Simulation summary

According to HSE06 (partly with r2SCAN force constants) + T-matrix and Boltzmann transport, the Pt_Si defect in beta-silicon carbide (defects of charge +2 at 1 × 10²⁰ cm⁻³, no scattering by free electrons or holes) (remark: the same calculation in r2SCAN missed its lab check on dopants that give free carriers; the defect's scattering is probably a little low; from a small supercell, whose images affect the defect strongly) has a κ_lat at 300 K with the defect modeled as a pure force-constant perturbation of 359 W/(m K). At the PBEsol (partly with r2SCAN force constants) + T-matrix and Boltzmann transport level, the Cr_B defect in cubic boron arsenide (F4̄3m) (1×10^20 uncharged defects per cm³, each with 3 unpaired electrons) (remark: the same calculation in r2SCAN missed its lab check; leaves out scattering by the defect's spin or reorientation; from a small supercell, whose images affect the defect strongly; rough, as an atom is too loosely held to be harmonic) shows a κL (300 K, boundary MFP 20 nm) of 15.9 W/(m K), a κL (300 K, boundary MFP 100 nm) of 35.3 W/(m K) and a κL (300 K, boundary MFP 1000 nm) of 53.2 W/(m K). According to r2SCAN + T-matrix and Boltzmann transport, the Fe_Ga defect in alpha-gallium(III) oxide (neutral defect with 5 unpaired electrons, concentration 1 × 10²⁰ cm⁻³, directionally averaged) (remark: this method missed its lab check; leaves out scattering by the defect's spin or reorientation) has a κL (300 K, boundary MFP 20 nm) of 5.97 W/(m K), a κL (300 K, boundary MFP 100 nm) of 9.29 W/(m K) and a κL (300 K, boundary MFP 1000 nm) of 13.7 W/(m K). At the r2SCAN + T-matrix and Boltzmann transport level, the Hf_Al defect in α-aluminum oxide (R3̄c) (neutral spin-1/2 center, direction-averaged) (remark: this method missed its lab check; leaves out scattering by the defect's spin or reorientation; may not be converged in the phonon mesh) shows a lattice contribution to the thermal conductivity at 300 K with 1 × 10¹⁷ defects per cm³ of 39.5 W/(m K), a lattice thermal conductivity κL (300 K, 1e18 defects/cm³) of 39.0 W/(m K), a kL (300 K, defect conc. 1e19 cm⁻³) of 36.3 W/(m K), a lattice thermal conductivity at 300 K for a defect concentration of 1 × 10²⁰ cm⁻³ of 26.9 W/(m K) and a lattice thermal conductivity (LTC) with 1 × 10^21 defects/cm^3 at T = 300 K of 11.5 W/(m K). According to r2SCAN + T-matrix and Boltzmann transport, the As_B defect in cubic boron nitride (net charge: +1, unpaired electrons: 1, free-carrier scattering omitted) (remark: this method missed its lab check on dopants that give free carriers; the defect's scattering is probably a little low; leaves out scattering by the defect's spin or reorientation) has a lattice contribution to the thermal conductivity at 300 K with 1 × 10¹⁷ defects per cm³ of 810 W/(m K), a lattice thermal conductivity κL (300 K, 1e18 defects/cm³) of 777 W/(m K), a kL (300 K, defect conc. 1e19 cm⁻³) of 621 W/(m K), a lattice thermal conductivity at 300 K for a defect concentration of 1 × 10²⁰ cm⁻³ of 303 W/(m K) and a lattice thermal conductivity (LTC) with 1 × 10^21 defects/cm^3 at T = 300 K of 93.6 W/(m K). According to PBEsol (partly with r2SCAN force constants) + Boltzmann transport (3- and 4-phonon scattering), zinc-blende GaP (F-43m) (remark: only informally compared with measurements) has a lattice thermal conductivity at 300 K without isotope scattering of 109 W/(m K). At the HSE06 (partly with r2SCAN force constants) + T-matrix and Boltzmann transport level, the As_Mg defect in B1 magnesia (defects of charge +1 at 1 × 10²⁰ cm⁻³, no scattering by free electrons or holes) (remark: the same calculation in r2SCAN missed its lab check on dopants that give free carriers; the defect's scattering is probably a little low) shows a κ_lat at 300 K with the defect modeled as a pure force-constant perturbation of 48.2 W/(m K). At the PBEsol (partly with r2SCAN force constants) + T-matrix and Boltzmann transport level, the Hf_Ga defect in ZnInGaO₄ (indium gallium zinc oxide) (R3m) (ordered cell, q = +1, no phonon-electron scattering, n_def = 1e20 cm⁻³, isotropic average) (remark: the same calculation in r2SCAN missed its lab check on dopants that give free carriers; the defect's scattering is probably a little low; the real, disordered material conducts heat much less well) shows a κL (300 K, boundary MFP 20 nm) of 4.89 W/(m K), a κL (300 K, boundary MFP 100 nm) of 8.31 W/(m K) and a κL (300 K, boundary MFP 1000 nm) of 13.8 W/(m K). At the HSE06 (partly with r2SCAN force constants) + T-matrix and Boltzmann transport level, the Ni_Al defect in wurtzite aluminum nitride (P6₃mc) (neutral defect with 3 unpaired electrons, concentration 1 × 10²⁰ cm⁻³, directionally averaged) (remark: the same calculation in r2SCAN missed its lab check; leaves out scattering by the defect's spin or reorientation) shows a κ_lat at 300 K with the defects modeled as pure mass disorder of 218 W/(m K) and a κ_lat at 300 K with the defect modeled as a pure force-constant perturbation of 292 W/(m K). At the HSE06 (partly with r2SCAN force constants) + T-matrix and Boltzmann transport level, the Mn_Ga defect in wurtzite gallium(III) nitride (P6₃mc) (q = -1, S = 5/2, without phonon–carrier scattering, n_def = 1×10²⁰ cm⁻³) (remark: the same calculation in r2SCAN missed its lab check on dopants that give free carriers; the defect's scattering is probably a little low; leaves out scattering by the defect's spin or reorientation) shows a 300 K lattice thermal conductivity k⊥c of 180 W/(m K) and a c-axis lattice thermal conductivity κL at 300 K of 175 W/(m K). At the r2SCAN + T-matrix and Boltzmann transport level, the Nb_Sn defect in rutile stannic oxide (defects of charge +1 at 1×10²⁰ cm⁻³, no scattering by free electrons or holes, mean over crystal directions) (remark: this method missed its lab check on dopants that give free carriers; the change in the bonds probably reaches beyond the atoms calculated) shows a κ_lat at 300 K with the defects modeled as pure mass disorder of 46.1 W/(m K). According to PBEsol (partly with r2SCAN force constants) + T-matrix and Boltzmann transport, Cd on Ga's site in zinc-blende GaAs (F-43m) (charge -1, no free-carrier scattering, 1e20 defects/cm³) (remark: the same calculation in r2SCAN missed its lab check on dopants that give free carriers; the defect's scattering is probably a little low) has a κL (300 K, boundary MFP 20 nm) of 5.03 W/(m K), a κL (300 K, boundary MFP 100 nm) of 9.63 W/(m K) and a κL (300 K, boundary MFP 1000 nm) of 16.4 W/(m K).